Computed values

DFT (r2SCAN) run on amorphous Fe81B13Ni6 (remark: a learned potential made the glass) finished: density = 7.548 g/cm^3, mean number of nearest neighbours = 12.5, mean nearest-neighbour bond distance = 2.516 angstrom, E_form = 0.0581 eV atom⁻¹
r2SCAN+rVV10 run on amorphous C85B10Si5 at 3.046 g/cm³ (remark: a learned potential made the glass) finished: E = 574 GPa, mean number of nearest neighbours = 3.79, mean nearest-neighbour bond distance = 1.589 angstrom, E_form = 0.549 eV atom⁻¹, pressure = 6.4 GPa
r2SCAN+rVV10 run on non-crystalline B0.43Al0.33Si0.24O1.62 (remark: a learned potential made the glass) finished: density = 2.358 g/cm^3, E = 61.3 GPa, ⟨CN_cation⟩ = 3.73, mean nearest-neighbour bond distance = 1.603 angstrom, E_form = -2.82 eV atom⁻¹
DFT (r2SCAN) run on non-crystalline silicon magnesium oxynitride (Mg/(Si+Mg) = 0.31, N/(N+O) = 0.25) (remark: a learned potential made the glass) finished: static dielectric constant = 7.17
r2SCAN with HSE06's shift run on amorphous Sb30Ge20In20Se30 (remark: a learned potential made the glass) finished: n(1550 nm) = 4.958
r2SCAN with HSE06's shift run on non-crystalline Zn0.5Ge0.24W0.2Ga0.06O1.67 (remark: a learned potential made the glass) finished: n(633 nm) = 1.910
r2SCAN+D3 run on non-crystalline Te0.328As0.27Ge0.18Si0.15Se0.072 (remark: a learned potential made the glass) finished: E_form = 0.0274 eV atom⁻¹
DFT (r2SCAN) run on non-crystalline Zr0.5Pb0.25Ti0.25O1.75 (remark: a learned potential made the glass) finished: static dielectric constant = 24.0
r2SCAN+rVV10 run on amorphous Si51Ca30Al19 oxynitride with 40% N (remark: a learned potential made the glass) finished: density = 2.922 g/cm^3, E = 119 GPa, ⟨CN_cation⟩ = 4.72, mean nearest-neighbour bond distance = 2.013 angstrom, E_form = -2.38 eV atom⁻¹
r2SCAN+rVV10 run on non-crystalline Te0.36S0.25Se0.25Ge0.14 (remark: a learned potential made the glass) finished: density = 4.432 g/cm^3, E = 17.4 GPa, mean number of nearest neighbours = 2.36, mean nearest-neighbour bond distance = 2.465 angstrom, E_form = -0.0446 eV atom⁻¹
DFT (r2SCAN) run on non-crystalline Se0.6As0.25Te0.15 (remark: a learned potential made the glass) finished: static dielectric constant = 12.8
DFT (r2SCAN) run on non-crystalline Si0.81B0.19O1.91 (remark: a learned potential made the glass) finished: static dielectric constant = 3.59
r2SCAN+rVV10 run on non-crystalline Te0.51Se0.34Ge0.15 (remark: a learned potential made the glass) finished: density = 5.030 g/cm^3, E = 17.2 GPa, mean number of nearest neighbours = 2.40, mean nearest-neighbour bond distance = 2.585 angstrom, E_form = -0.0122 eV atom⁻¹
r2SCAN with HSE06's shift run on non-crystalline Sb0.5Se0.33As0.17 (remark: a learned potential made the glass; this method failed a lab check: Tauc gap, between like materials) finished: calculated Tauc band gap = 0.579 eV
r2SCAN+rVV10 run on non-crystalline Te0.5Se0.44As0.06 (remark: a learned potential made the glass) finished: density = 5.163 g/cm^3, E = 16.5 GPa, mean number of nearest neighbours = 2.20, mean nearest-neighbour bond distance = 2.614 angstrom, E_form = 0.0901 eV atom⁻¹